Calculated properties

Cr at the (21-31) twin interface of hcp Ru, solute concentration at the boundary of 1 atom/0.93 nm² | RPBE (remark: the same calculation in r2SCAN missed its lab check) | segregation energy from a substitutional site in bulk Ru (negative if bound) (most stable site): -0.35 eV